Computed values

We ran r2SCAN ΔSCF on r2SCAN+rVV10 geometries on a Ti atom (in Cl2Ti; bonded to 2 Cl, and to 3 N of the surface) of the adsorbed product of the step N-TiCl3* + H → N-TiCl2* + HCl (earlier: TiCl4 binds at N-H and loses Cl as HCl) on TiN(111) with a full NH adlayer extending the nitrogen sublattice (θ = 1.08 nm⁻²) (remark: its lab check passed, but had no case like this; an idealized termination; its calibration, in a metal, may not carry over; the product may have lower forms; less sure for a transition metal in a compound) and found that its Ti 2p3/2 core-level binding energy (CLBE, Fermi-level reference, aligned to one measured peak) is 455.41 eV.
We ran r2SCAN ΔSCF on r2SCAN+rVV10 geometries on a surface Ti atom (bonded to 5 O, and to N of the adsorbate; 0.8 Å below the adsorbate-free surface's top heavy atom) beside intact adsorbed N2O on clean anatase TiO2(101) surface (θ = 0.86 nm⁻²) (remark: its calibration, in a metal, may not carry over; less sure for a transition metal in a compound) and found that its binding energy E_b of the titanium 2p3/2 level with respect to the vacuum level of the surface without adsorbates (calibrated to one measured line) is 463.38 eV.
We ran PBEsol ΔSCF on r2SCAN+rVV10 geometries on a surface Ti atom (bonded to H and 9 Ti, and to O of the adsorbate; level with the adsorbate-free surface's top heavy atom) beside reacted MeOH (split into CH3O (on Ti) and H (on Ti)) on uncovered (0001) face of titanium (θ = 0.84 nm⁻²) (remark: its lab check passed, but had no case like this; other products may be lower) and found that its Ti 2p3/2 core-level binding energy (CLBE, Fermi-level reference, aligned to one measured peak) is 453.84 eV and its ΔBE(Ti 2p3/2) vs. the substrate peak is 0.11 eV.
When a surface Ti atom (bonded to H and 8 Si; level with the adsorbate-free surface's top heavy atom) beside intact adsorbed SiH3(NiPr2) on bare TiSi2 (001) substrate (C54 phase) (θ = 0.64 nm⁻²) is calculated with PBEsol ΔSCF on r2SCAN+rVV10 geometries (remark: its lab check passed, but had no case like this; the thin slab distorts; the surface is metastable, as it has a lower form; its calibration, in a metal, may not carry over; a bond of the surface opens), the Ti 2p3/2 core-level binding energy (CLBE, Fermi-level reference, aligned to one measured peak) is 453.76 eV.
When a Ti atom (bonded to 5 N at 2.06 to 2.14 Å and 1 O at 2.10 Å; bonded to the added O; 2.3 Å into the electrode from the electrode's outer plane) at interstitial O (0.3 Å into the electrode from the electrode's outer plane) in a stack of monoclinic HfO2(010) between TiN(001) electrodes with 7.5 more O per nm² is calculated with r2SCAN ΔSCF (remark: atoms' shifts narrowly missed their lab check; one small model of the interface; includes a wider rearrangement of the stack; atoms move off their sites), the Ti 2p3/2 XPS peak position in binding energy (E_F = 0, calibrated to one measured peak) is 455.49 eV and the Ti 2p binding energy shift with respect to the average peak position within the electrode without the defect is 0.34 eV.
We ran LAK ΔSCF on r2SCAN geometries on a Ti atom (bonded to 3 N at 2.07 to 2.11 Å and 1 O at 2.15 Å; 4.1 Å from the defect's centre; in the electrode's outer plane that the polarization points away from) at F on O's site (1.4 Å outside the electrode's outer plane that the polarization points away from) in a stack of orthorhombic-phase Hf0.5Zr0.5O2 with TiN(111) top and bottom electrodes (remark: atoms' shifts narrowly missed their lab check; one small model of the interface; atoms move off their sites; the stack's own moments are left out) and found that its Ti 2p3/2 XPS peak position in binding energy (E_F = 0, calibrated to one measured peak) is 454.74 eV and its Ti 2p binding energy shift with respect to the average peak position within the electrode without the defect is -0.24 eV.